DFT results

VN(100)/ML ZrSe2 / r²SCAN+rVV10 with HSE06 band edges (remark: this method failed a lab check: a barrier's change between two contacts, against spectra) / electron injection barrier: 0.243 eV / hole injection barrier: 0.799 eV
Eu deposited on GaP(001) / r²SCAN with HSE06 band edges (remark: this method failed a lab check: a barrier's change between two contacts on one III–V crystal; this method failed a lab check: a barrier's change between two nitrides or other such compounds on Si or Ge) / electron injection barrier: 0.944 eV / hole injection barrier: 1.29 eV
Mo5Si3 deposited on Si(111) / r²SCAN with HSE06 band edges / electron injection barrier: 0.533 eV / hole injection barrier: 0.586 eV
Sn deposited on In2AsP(001) / r²SCAN with HSE06 band edges (remark: this method failed a lab check: a barrier's change between two contacts on one III–V crystal; this method failed a lab check: a barrier's change between two nitrides or other such compounds on Si or Ge) / electron injection barrier: -0.316 eV / hole injection barrier: 1.07 eV
Ta(111)/ML MoS2 / r²SCAN+rVV10 with HSE06 band edges (remark: the sheet didn't stay whole; this method failed a lab check: a barrier's change between two contacts, against spectra) / electron injection barrier: 0.610 eV / hole injection barrier: 1.47 eV
monoclinic Ba2Bi2O5(100) contacted by hexagonal Ti(0001) / r²SCAN+rVV10 with HSE06 band edges (remark: this method failed a lab check: a barrier's change between two metals on one substrate) / electron injection barrier: 0.735 eV / hole injection barrier: 1.99 eV
hexagonal GaN(11-20) contacted by cubic LuMg(110) / r²SCAN+rVV10 with HSE06 band edges (remark: this method failed a lab check: a barrier's change between two metals on one substrate) / electron injection barrier: 0.993 eV / hole injection barrier: 2.21 eV
Zn deposited on ZnS(001) / r²SCAN with HSE06 band edges (remark: this method failed a lab check: a barrier's change between two contacts on one III–V crystal; this method failed a lab check: a barrier's change between two nitrides or other such compounds on Si or Ge) / electron injection barrier: 1.20 eV / hole injection barrier: 2.16 eV